Simulation summary

Formula	Symmetry	Case	Functional	Remark	Result	experiment
Cu<sub>2</sub>GeS<sub>3</sub>	No. 44	uniaxial ε_[001] = +2.4%, ε<sub>⊥</sub> = 0	HSE06	-	energy relative to the unstrained cell 3.341 meV/atom; uniaxial stress, positive in tension 2.348 GPa	-
BaMg<sub>3</sub>La<sub>2</sub>	No. 123	-4.5% uniaxial deformation along [110]	HSE06	-	volume 33.9 Å³/atom	-
BaCu2As2	P4/nmm	+1.2% shear strain between [001] and [100]	HSE03	-	theoretical band gap 0.00 eV	-
GaAl2P3	I-4m2	-	PBEsol	-	lowest optical phonon at the zone centre (negative if imaginary) 106.8 cm⁻¹; mean lattice thermal conductivity at 300 K 39.37 W/(m K); lattice thermal conductivity across the c axis at 300 K 43.83 W/(m K); mean lattice thermal conductivity at 300 K with a single isotope of each element 40.18 W/(m K)	-
HfZrPd3Ag	Imm2	-	r2SCAN	-	density of states within about 0.4 eV of the Fermi level 0.389 states/eV per atom; highest zone-centre vibration of the computed cell 192.7 cm⁻¹; energy of mixing from Hf2Pd3Ag and Zr2Pd3Ag in the P4mm structure 0.619 meV/atom	-
B1 AlN	-	-0.8% uniaxial deformation along [111]	r2SCAN	-	theoretical band gap 5.52 eV	unstrained AlN (wurtzite, P63mc): band gap 6.28 eV (300 K)
ordered Mg<sub>0.5</sub>Hg<sub>0.5</sub>S	No. 160	in the MgCdS<sub>2</sub> lattice	N12	-	theoretical band gap 1.10 eV	-
Ag<sub>4</sub>Au<sub>2</sub>In	No. 8	-	r2SCAN	-	formation energy -0.10 eV/atom	-
ordered Sn<sub>0.25</sub>Ge<sub>1.75</sub>C	No. 156	+1% uniaxial deformation along [11-20]	r2SCAN	-	volume 16.0 Å³/atom	-
InAl<sub>2</sub>CNO	No. 166	-	PBEsol	-	theoretical band gap 0.00 eV	-
Cd<sub>4</sub>PbS<sub>3</sub>Te<sub>2</sub>	No. 160	in the Cd<sub>4</sub>HgS<sub>3</sub>Te<sub>2</sub> lattice	HSE06	-	theoretical smallest direct gap 1.165 eV	-
KCuS	No. 187	-	revTPSS	-	electron effective mass 0.15 m_e	-
PbFBr	No. 11	-	LDA	-	theoretical band gap 2.72 eV	-
Al<sub>3</sub>P<sub>2</sub>Sb	No. 8	in the Ga<sub>3</sub>P<sub>2</sub>Sb lattice	PET-OMAD-S (machine-learned potential)	without LO-TO splitting	highest zone-center phonon 431 cm-1	-
RbNaIn<sub>2</sub>Si<sub>2</sub>	No. 99	-	HSEsol	-	theoretical band gap 0.00 eV	-
HfZrInAl	P4mm	on the lattice of HfTiInAl	PBEsol	-	density of states within about 0.2 eV of the Fermi level 0.679 states/eV per atom; mean Fermi velocity 4.176 10⁵ m/s; Drude plasma energy (mean over directions) 4.915 eV; Drude plasma energy (in the basal plane) 5.649 eV; Drude plasma energy (along c) 2.939 eV; resistivity times mean free path, ρλ (mean over directions) 10.67 10⁻¹⁶ Ω m²	-